With optB88-vdW//r2SCAN+rVV10, we obtain for an inhibitor layer of dichlorodimethylsilane (bound by SiMe2Cl2 + H* → SiC2H6Cl* + HCl) on OH-terminated amorphous Al$_2$O$_3$ (7.2 OH nm⁻²) (1.11 nm² surface unit cell) (remark: r2SCAN+rVV10 missed its lab check on layers' densities and losses; one patch of a glass that a learned potential made; the slab has a lower form) a saturation packing density, limited by available sites or by a loss of over 1.0 eV in energy gain relative to the first molecule of 3.6 molecules per nm².

Calculations on an inhibitor layer of 1,2,4-triazole (bound by triazole + OH* → C2H2N3* + H2O) on OH-terminated amorphous SiO$_2$ (4.1 OH nm⁻²) (1.45 nm² surface unit cell) with r2SCAN+rVV10 (remark: this method missed its lab check on layers' densities and losses; one patch of a glass that a learned potential made; the full layer is unfavourable at 200 °C and 100 Pa; the slab has a lower form; this layer may not form) yield a saturation packing density, limited by available sites or by a loss of over 0.7 eV in energy gain relative to the first molecule of 3.4 molecules per nm².

Calculations on an inhibitor layer of trimethoxy(phenyl)silane (bound by SiPh(OMe)3 + H* → SiC8H11O2* + CH4O) on amorphous Si$_3$N$_4$ with 4.3 NH$_2$ and 4.3 NH per 100 Å² of surface (1.16 nm² surface unit cell) with HSE06-D3(BJ)//r2SCAN+rVV10 (remark: r2SCAN+rVV10 missed its lab check on layers' densities and losses; one patch of a glass that a learned potential made; the slab has a lower form; this layer may not form) yield a saturation packing density, limited by available sites or by a loss of over 0.5 eV in energy gain relative to the first molecule of 1.7 molecules per nm².

With RPBE//r2SCAN+rVV10, we obtain for an inhibitor layer of 1-hexyne (bound by BuCCH → C6H9* + ½ H2) on clean (111) surface of copper (1.48 nm² surface unit cell) (remark: r2SCAN+rVV10 missed its lab check on layers' densities and losses) a saturation packing density, limited by available sites or by a loss of over 0.8 eV in energy gain relative to the first molecule of 6.1 molecules per nm².

Calculations on an inhibitor layer of methoxytrimethylsilane (bound by SiMe3(OMe) → SiC4H11O* + ½ H2) on clean (110) surface of tungsten (1.48 nm² surface unit cell) with optB88-vdW//r2SCAN+rVV10 (remark: r2SCAN+rVV10 missed its lab check on layers' densities and losses; a molecule has in effect broken) yield a saturation packing density, limited by available sites or by a loss of over 0.9 eV in energy gain relative to the first molecule of 2.7 molecules per nm².